First-principles data

DD-PBE0 on HSE06 geometries gives Rh_i in β-Si3N4 (charge +1, spin 1, about S6 symmetry, nucleus: Si with 4 N at 1.72 to 1.76 Å, 3.47 Å from the atom with the most spin, mean of 6 alike) (remark: the isotropic part lacks core polarization) an isotropic ²⁹Si hyperfine parameter A_iso of 1.62 MHz and an axial component b of the ²⁹Si hyperfine tensor (A∥ = a + 2b) of -0.31 MHz.
PBEsol on HSE06 geometries gives the Mg_Si-Ti_Si complex in 4H-SiC (4H polytype, charge 0, spin 1, on the quasi-cubic site of Si and the quasi-cubic site of Si, about C1 symmetry, nucleus: Si with 4 C at 1.86 to 1.88 Å, 1.86 Å from the atom with the most spin) (remark: the ground state is unsure; the isotropic part lacks core polarization) an isotropic ²⁹Si hyperfine parameter A_iso of 8.26 MHz and an axial component b of the ²⁹Si hyperfine tensor (A∥ = a + 2b) of -0.33 MHz.
DD-PBE0 on HSE06 geometries gives the F_i-O_i complex in zinc-blende SiGe (an ordered alloy, charge 0, spin 1/2, about Cs symmetry, nucleus: Si with 4 Ge at 2.39 to 2.43 Å and 1 F at 2.70 Å, 6.13 Å from the atom with the most spin, mean of 2 alike) (remark: this charge is never the stable one; sensitive to the k-mesh; the isotropic part lacks core polarization) an isotropic ²⁹Si hyperfine parameter A_iso of -7.11 MHz and an axial component b of the ²⁹Si hyperfine tensor (A∥ = a + 2b) of -3.05 MHz.
r2SCAN on HSE06 geometries predicts that the Sn_Si-Cr_i complex in diamond cubic Si (Fd-3m, #227) (charge +1, spin 5/2, about C2v symmetry, nucleus: Si with 4 Si at 2.33 to 2.35 Å, 4.8 Å from the atom with the most spin, mean of 2 alike) (remark: the isotropic part lacks core polarization) has an isotropic ²⁹Si hyperfine parameter A_iso of -3.34 MHz and an axial component b of the ²⁹Si hyperfine tensor (A∥ = a + 2b) of -0.20 MHz.
PBEsol on HSE06 geometries predicts that Si on Hf's site next to a vacancy of Hf in HfSiO4 (I41/amd) (charge 0, spin 1, about C1 symmetry, nucleus: Si with 4 O at 1.60 to 1.70 Å, 4.42 Å from the atom with the most spin) (remark: the isotropic part lacks core polarization) has an isotropic ²⁹Si hyperfine parameter A_iso of 14.2 MHz and an axial component b of the ²⁹Si hyperfine tensor (A∥ = a + 2b) of -0.38 MHz.
HSE06 gives F on O's site next to P on Si's site in Si2N2O (Cmc21) (charge -1, spin 1/2, about C1 symmetry, nucleus: Si with 1 O at 1.63 Å and 3 N at 1.71 to 1.75 Å, 3.09 Å from the atom with the most spin) (remark: this charge is never the stable one; the isotropic part lacks core polarization) an isotropic ²⁹Si hyperfine parameter A_iso of -86.4 MHz and an axial component b of the ²⁹Si hyperfine tensor (A∥ = a + 2b) of -3.79 MHz.
HSE06 predicts that the B_Si-Li_i complex in α-quartz SiO2 (charge -1, spin 1/2, about C1 symmetry, nucleus: Si with 4 O at 1.66 to 1.75 Å and 1 Li at 2.60 Å, with the most spin) (remark: this charge is never the stable one; the isotropic part lacks core polarization) has an isotropic ²⁹Si hyperfine parameter A_iso of -737 MHz and an axial component b of the ²⁹Si hyperfine tensor (A∥ = a + 2b) of -34.8 MHz.